Relaxed structures from a DFT study of AlH(N(CH3)2) adsorbed on Al/Cu-terminated η2-CuAl(001) (axes b < c < a)

They can include metastable forms and reference structures, such as a clean host or a free molecule. Learned potentials proposed many of the starting structures, and made any amorphous part.

A slab (Al61C2Cu55H7N), relaxed in rev-vdW-DF2 with the first 80 atoms held:
126
Lattice="11.861 0 0 -5.7262 10.3872 0 0 0 27.5" pbc="T T F"
Al 3.222 1.439 6
Cu 5.719 1.651 6.026
Al -0.295 3.516 6
Cu 2.202 3.728 6.026
Al 8.048 5.594 6
Cu -1.315 5.806 6.026
Al 4.531 7.671 6
Cu 7.028 7.883 6.026
Al 1.013 9.749 6
Cu 3.511 9.961 6.026
Al 8.217 1.863 6.053
Al 4.699 3.94 6.053
Al 1.182 6.018 6.053
Al -2.335 8.095 6.053
Al 6.008 10.173 6.053
Cu 1.074 1.818 7.314
Cu 9.417 3.895 7.314
Cu 5.9 5.973 7.314
Cu 2.382 8.05 7.314
Cu -1.135 10.128 7.314
Cu 10.333 1.429 7.399
Cu 6.815 3.507 7.399
Cu 3.298 5.584 7.399
Cu -0.219 7.662 7.399
Cu -3.737 9.739 7.399
Al 5.745 1.694 8.638
Al 2.228 3.772 8.638
Al -1.29 5.849 8.638
Al 7.054 7.926 8.638
Al 3.536 10.004 8.638
Al 2.954 0.985 8.86
Al -0.563 3.063 8.86
Al 7.78 5.14 8.86
Al 4.263 7.217 8.86
Al 0.745 9.295 8.86
Al 0.163 0.276 9.083
Al 8.507 2.353 9.083
Al 4.989 4.431 9.083
Al 1.472 6.508 9.083
Al -2.046 8.586 9.083
Cu 7.436 0.541 10.321
Cu 3.919 2.618 10.321
Cu 0.401 4.696 10.321
Cu -3.116 6.773 10.321
Cu 5.227 8.851 10.321
Cu 4.834 0.152 10.406
Cu 1.317 2.229 10.406
Cu -2.201 4.307 10.406
Cu 6.143 6.384 10.406
Cu 2.625 8.462 10.406
Al 9.552 0.107 11.668
Cu 0.189 0.319 11.694
Al 2.686 0.531 11.72
Al 6.035 2.185 11.668
Cu 8.532 2.397 11.694
Al -0.832 2.608 11.72
Al 2.517 4.262 11.668
Cu 5.015 4.474 11.694
Al 7.512 4.686 11.72
Al -1 6.34 11.668
Cu 1.497 6.551 11.694
Al 3.995 6.763 11.72
Al -4.518 8.417 11.668
Cu -2.02 8.629 11.694
Al 0.477 8.841 11.72
Cu 7.404 0.486 12.982
Cu 3.886 2.564 12.982
Cu 0.369 4.641 12.982
Cu -3.148 6.718 12.982
Cu 5.195 8.796 12.982
Cu 4.802 0.097 13.067
Cu 1.284 2.175 13.067
Cu -2.233 4.252 13.067
Cu 6.111 6.33 13.067
Cu 2.593 8.407 13.067
Al 0.214 0.362 14.305
Al 8.557 2.44 14.305
Al 5.04 4.517 14.305
Al 1.523 6.595 14.305
Al -1.995 8.672 14.305
Al 5.779 1.756 14.539
Al 2.261 3.844 14.526
Al 3.579 10.075 14.525
Al -1.256 5.9 14.563
Al 7.077 7.943 14.61
Al 2.98 1.031 14.738
Al -0.511 3.093 14.742
Al 7.803 5.176 14.719
Al 4.251 7.279 14.733
Al 0.774 9.339 14.737
Cu 10.257 1.292 16.07
Cu 6.73 3.377 16.068
Cu 3.209 5.45 16.055
Cu -0.314 7.541 16.077
Cu -3.796 9.596 16.065
Cu 7.704 1.003 16.173
Cu 4.181 3.072 16.177
Cu 0.646 5.149 16.199
Cu -2.825 7.21 16.179
Cu 5.487 9.285 16.168
Al 0.594 0.967 17.136
Al 8.96 3.132 17.087
Al 5.422 5.195 17.101
Al 1.881 7.24 17.096
Cu 3.045 1.16 17.225
Cu -0.454 3.198 17.245
Cu 7.871 5.328 17.2
Cu 4.312 7.381 17.244
Cu 0.851 9.474 17.223
Al 5.506 1.299 17.295
Al 1.996 3.393 17.304
Al -1.63 9.293 17.311
Al 3.314 9.635 17.307
Al -1.431 5.466 17.519
Al 6.721 7.632 17.552
Al -2.976 7.362 18.799
H -2.05 8.785 18.962
N -1.609 6.097 19.426
H -0.015 7.505 19.419
H 8.799 4.617 19.906
C -0.4 6.684 20.041
H 0.389 5.917 20.14
C -2.131 5.034 20.318
H -1.398 4.214 20.415
H -0.627 7.084 21.044
H -2.34 5.446 21.32

A slab (Al61C2Cu55H7N), relaxed in rev-vdW-DF2 with the first 80 atoms held:
126
Lattice="11.861 0 0 -5.7262 10.3872 0 0 0 27.5" pbc="T T F"
Al 3.222 1.439 6
Cu 5.719 1.651 6.026
Al -0.295 3.516 6
Cu 2.202 3.728 6.026
Al 8.048 5.594 6
Cu -1.315 5.806 6.026
Al 4.531 7.671 6
Cu 7.028 7.883 6.026
Al 1.013 9.749 6
Cu 3.511 9.961 6.026
Al 8.217 1.863 6.053
Al 4.699 3.94 6.053
Al 1.182 6.018 6.053
Al -2.335 8.095 6.053
Al 6.008 10.173 6.053
Cu 1.074 1.818 7.314
Cu 9.417 3.895 7.314
Cu 5.9 5.973 7.314
Cu 2.382 8.05 7.314
Cu -1.135 10.128 7.314
Cu 10.333 1.429 7.399
Cu 6.815 3.507 7.399
Cu 3.298 5.584 7.399
Cu -0.219 7.662 7.399
Cu -3.737 9.739 7.399
Al 5.745 1.694 8.638
Al 2.228 3.772 8.638
Al -1.29 5.849 8.638
Al 7.054 7.926 8.638
Al 3.536 10.004 8.638
Al 2.954 0.985 8.86
Al -0.563 3.063 8.86
Al 7.78 5.14 8.86
Al 4.263 7.217 8.86
Al 0.745 9.295 8.86
Al 0.163 0.276 9.083
Al 8.507 2.353 9.083
Al 4.989 4.431 9.083
Al 1.472 6.508 9.083
Al -2.046 8.586 9.083
Cu 7.436 0.541 10.321
Cu 3.919 2.618 10.321
Cu 0.401 4.696 10.321
Cu -3.116 6.773 10.321
Cu 5.227 8.851 10.321
Cu 4.834 0.152 10.406
Cu 1.317 2.229 10.406
Cu -2.201 4.307 10.406
Cu 6.143 6.384 10.406
Cu 2.625 8.462 10.406
Al 9.552 0.107 11.668
Cu 0.189 0.319 11.694
Al 2.686 0.531 11.72
Al 6.035 2.185 11.668
Cu 8.532 2.397 11.694
Al -0.832 2.608 11.72
Al 2.517 4.262 11.668
Cu 5.015 4.474 11.694
Al 7.512 4.686 11.72
Al -1 6.34 11.668
Cu 1.497 6.551 11.694
Al 3.995 6.763 11.72
Al -4.518 8.417 11.668
Cu -2.02 8.629 11.694
Al 0.477 8.841 11.72
Cu 7.404 0.486 12.982
Cu 3.886 2.564 12.982
Cu 0.369 4.641 12.982
Cu -3.148 6.718 12.982
Cu 5.195 8.796 12.982
Cu 4.802 0.097 13.067
Cu 1.284 2.175 13.067
Cu -2.233 4.252 13.067
Cu 6.111 6.33 13.067
Cu 2.593 8.407 13.067
Al 0.214 0.362 14.305
Al 8.557 2.44 14.305
Al 5.04 4.517 14.305
Al 1.523 6.595 14.305
Al -1.995 8.672 14.305
Al 5.782 1.757 14.535
Al 2.262 3.837 14.527
Al 3.577 10.066 14.527
Al -1.264 5.884 14.589
Al 7.071 7.966 14.589
Al 2.982 1.026 14.736
Al -0.511 3.084 14.734
Al 4.256 7.273 14.734
Al 0.768 9.339 14.736
Al 7.811 5.192 14.767
Cu 10.254 1.285 16.056
Cu 6.733 3.367 16.086
Cu 3.21 5.445 16.056
Cu -2.863 7.202 16.102
Cu -0.336 7.558 16.08
Cu -3.771 9.586 16.08
Cu 7.696 0.987 16.165
Cu 4.184 3.061 16.165
Cu 0.658 5.141 16.177
Cu 5.493 9.29 16.176
Al 0.6 0.985 17.092
Al 8.953 3.087 17.113
Al 5.417 5.177 17.113
Al 1.883 7.233 17.091
Cu 3.049 1.14 17.223
Cu -0.461 3.207 17.232
Cu 4.34 7.377 17.232
Cu 0.836 9.453 17.222
Al 5.484 1.251 17.272
Al 2.004 3.391 17.303
Cu 7.879 5.306 17.26
Al 3.311 9.625 17.303
Al -1.448 5.481 17.468
Al 6.808 7.612 17.47
Al -1.685 9.196 17.493
Al -3.054 6.882 19.102
N -2.047 8.577 19.337
H -0.167 7.603 19.574
H -3.802 9.76 19.581
C -0.812 8.306 20.119
C -2.874 9.53 20.123
H 3.402 0.084 20.294
H -0.249 9.24 20.291
H -3.334 6.404 20.61
H -1.072 7.863 21.096
H -3.136 9.089 21.1

A slab (Al61C2Cu55H7N), relaxed in rev-vdW-DF2 with the first 80 atoms held:
126
Lattice="11.861 0 0 -5.7262 10.3872 0 0 0 27.5" pbc="T T F"
Al 3.222 1.439 6
Cu 5.719 1.651 6.026
Al -0.295 3.516 6
Cu 2.202 3.728 6.026
Al 8.048 5.594 6
Cu -1.315 5.806 6.026
Al 4.531 7.671 6
Cu 7.028 7.883 6.026
Al 1.013 9.749 6
Cu 3.511 9.961 6.026
Al 8.217 1.863 6.053
Al 4.699 3.94 6.053
Al 1.182 6.018 6.053
Al -2.335 8.095 6.053
Al 6.008 10.173 6.053
Cu 1.074 1.818 7.314
Cu 9.417 3.895 7.314
Cu 5.9 5.973 7.314
Cu 2.382 8.05 7.314
Cu -1.135 10.128 7.314
Cu 10.333 1.429 7.399
Cu 6.815 3.507 7.399
Cu 3.298 5.584 7.399
Cu -0.219 7.662 7.399
Cu -3.737 9.739 7.399
Al 5.745 1.694 8.638
Al 2.228 3.772 8.638
Al -1.29 5.849 8.638
Al 7.054 7.926 8.638
Al 3.536 10.004 8.638
Al 2.954 0.985 8.86
Al -0.563 3.063 8.86
Al 7.78 5.14 8.86
Al 4.263 7.217 8.86
Al 0.745 9.295 8.86
Al 0.163 0.276 9.083
Al 8.507 2.353 9.083
Al 4.989 4.431 9.083
Al 1.472 6.508 9.083
Al -2.046 8.586 9.083
Cu 7.436 0.541 10.321
Cu 3.919 2.618 10.321
Cu 0.401 4.696 10.321
Cu -3.116 6.773 10.321
Cu 5.227 8.851 10.321
Cu 4.834 0.152 10.406
Cu 1.317 2.229 10.406
Cu -2.201 4.307 10.406
Cu 6.143 6.384 10.406
Cu 2.625 8.462 10.406
Al 9.552 0.107 11.668
Cu 0.189 0.319 11.694
Al 2.686 0.531 11.72
Al 6.035 2.185 11.668
Cu 8.532 2.397 11.694
Al -0.832 2.608 11.72
Al 2.517 4.262 11.668
Cu 5.015 4.474 11.694
Al 7.512 4.686 11.72
Al -1 6.34 11.668
Cu 1.497 6.551 11.694
Al 3.995 6.763 11.72
Al -4.518 8.417 11.668
Cu -2.02 8.629 11.694
Al 0.477 8.841 11.72
Cu 7.404 0.486 12.982
Cu 3.886 2.564 12.982
Cu 0.369 4.641 12.982
Cu -3.148 6.718 12.982
Cu 5.195 8.796 12.982
Cu 4.802 0.097 13.067
Cu 1.284 2.175 13.067
Cu -2.233 4.252 13.067
Cu 6.111 6.33 13.067
Cu 2.593 8.407 13.067
Al 0.214 0.362 14.305
Al 8.557 2.44 14.305
Al 5.04 4.517 14.305
Al 1.523 6.595 14.305
Al -1.995 8.672 14.305
Al 5.789 1.76 14.505
Al 2.256 3.827 14.526
Al -1.247 5.934 14.517
Al 3.58 10.069 14.527
Al 7.079 7.957 14.607
Al 2.974 1.016 14.709
Al -0.545 3.112 14.747
Al 7.834 5.153 14.73
Al 4.254 7.266 14.731
Al 0.771 9.335 14.754
Cu 7.706 0.958 16.149
Cu 10.28 1.27 16.084
Cu 4.167 3.048 16.148
Cu 6.727 3.344 16.055
Cu 0.646 5.128 16.146
Cu 3.199 5.432 16.055
Cu -0.344 7.544 16.108
Cu 5.491 9.26 16.138
Cu -3.795 9.609 16.109
Cu -2.879 7.211 16.166
Al 8.925 3.034 17.12
Al 5.387 5.106 17.135
Al 1.868 7.211 17.113
Cu 3.033 1.137 17.18
Al 5.49 1.246 17.217
Cu 7.865 5.241 17.215
Cu 4.31 7.346 17.219
Cu -0.485 3.23 17.254
Al 1.976 3.358 17.285
Al -1.538 5.458 17.271
Cu 0.864 9.441 17.259
Al 3.336 9.611 17.316
Al 0.524 0.997 17.355
Al 6.759 7.429 17.48
Al -1.588 9.231 17.483
Al -4.074 9.346 18.667
H 0.616 0.265 19.068
N -2.282 9.122 19.404
H -2.518 7.011 19.516
H 3.762 0.803 19.8
C -2.063 7.83 20.093
H -0.981 7.635 20.195
C -1.779 10.213 20.271
H -0.694 10.109 20.439
H -2.515 7.84 21.099
H -2.291 10.187 21.249

A slab (Al61C2Cu55H7N), relaxed in rev-vdW-DF2 with the first 80 atoms held:
126
Lattice="11.861 0 0 -5.7262 10.3872 0 0 0 27.5" pbc="T T F"
Al 3.222 1.439 6
Cu 5.719 1.651 6.026
Al -0.295 3.516 6
Cu 2.202 3.728 6.026
Al 8.048 5.594 6
Cu -1.315 5.806 6.026
Al 4.531 7.671 6
Cu 7.028 7.883 6.026
Al 1.013 9.749 6
Cu 3.511 9.961 6.026
Al 8.217 1.863 6.053
Al 4.699 3.94 6.053
Al 1.182 6.018 6.053
Al -2.335 8.095 6.053
Al 6.008 10.173 6.053
Cu 1.074 1.818 7.314
Cu 9.417 3.895 7.314
Cu 5.9 5.973 7.314
Cu 2.382 8.05 7.314
Cu -1.135 10.128 7.314
Cu 10.333 1.429 7.399
Cu 6.815 3.507 7.399
Cu 3.298 5.584 7.399
Cu -0.219 7.662 7.399
Cu -3.737 9.739 7.399
Al 5.745 1.694 8.638
Al 2.228 3.772 8.638
Al -1.29 5.849 8.638
Al 7.054 7.926 8.638
Al 3.536 10.004 8.638
Al 2.954 0.985 8.86
Al -0.563 3.063 8.86
Al 7.78 5.14 8.86
Al 4.263 7.217 8.86
Al 0.745 9.295 8.86
Al 0.163 0.276 9.083
Al 8.507 2.353 9.083
Al 4.989 4.431 9.083
Al 1.472 6.508 9.083
Al -2.046 8.586 9.083
Cu 7.436 0.541 10.321
Cu 3.919 2.618 10.321
Cu 0.401 4.696 10.321
Cu -3.116 6.773 10.321
Cu 5.227 8.851 10.321
Cu 4.834 0.152 10.406
Cu 1.317 2.229 10.406
Cu -2.201 4.307 10.406
Cu 6.143 6.384 10.406
Cu 2.625 8.462 10.406
Al 9.552 0.107 11.668
Cu 0.189 0.319 11.694
Al 2.686 0.531 11.72
Al 6.035 2.185 11.668
Cu 8.532 2.397 11.694
Al -0.832 2.608 11.72
Al 2.517 4.262 11.668
Cu 5.015 4.474 11.694
Al 7.512 4.686 11.72
Al -1 6.34 11.668
Cu 1.497 6.551 11.694
Al 3.995 6.763 11.72
Al -4.518 8.417 11.668
Cu -2.02 8.629 11.694
Al 0.477 8.841 11.72
Cu 7.404 0.486 12.982
Cu 3.886 2.564 12.982
Cu 0.369 4.641 12.982
Cu -3.148 6.718 12.982
Cu 5.195 8.796 12.982
Cu 4.802 0.097 13.067
Cu 1.284 2.175 13.067
Cu -2.233 4.252 13.067
Cu 6.111 6.33 13.067
Cu 2.593 8.407 13.067
Al 0.214 0.362 14.305
Al 8.557 2.44 14.305
Al 5.04 4.517 14.305
Al 1.523 6.595 14.305
Al -1.995 8.672 14.305
Al 5.794 1.765 14.533
Al -1.248 5.919 14.522
Al 7.091 7.988 14.53
Al 3.576 10.068 14.518
Al 2.263 3.823 14.571
Al 2.967 1.037 14.743
Al -0.557 3.121 14.74
Al 7.805 5.18 14.738
Al 4.287 7.252 14.734
Al 0.787 9.33 14.74
Cu 10.236 1.295 16.047
Cu 6.696 3.396 16.095
Cu 3.258 5.423 16.101
Cu -0.303 7.523 16.064
Cu -3.822 9.596 16.066
Cu 7.69 0.977 16.16
Cu 4.196 3.041 16.178
Cu 0.661 5.129 16.177
Cu -2.854 7.223 16.176
Cu 5.486 9.293 16.164
Al 0.567 1.004 17.102
Al 8.903 3.07 17.108
Al 1.906 7.215 17.092
Cu 3.021 1.124 17.245
Cu -0.51 3.215 17.248
Cu 7.872 5.302 17.221
Cu 4.355 7.384 17.213
Al -1.611 9.318 17.155
Cu 0.851 9.425 17.245
Al -1.523 5.463 17.297
Al 6.798 7.499 17.271
Al 3.31 9.625 17.299
Al 5.597 1.277 17.41
Al 1.927 3.405 17.422
Al 5.373 5.089 17.473
Al 4.041 2.869 18.851
H 5.433 1.851 19.089
N 4.995 4.513 19.358
H 6.912 3.625 19.628
H 3.163 5.581 19.567
C 4.117 5.454 20.097
C 6.223 4.295 20.159
H 4.6 6.443 20.183
H 6.739 5.255 20.332
H 5.973 3.848 21.137
H 3.91 5.069 21.11
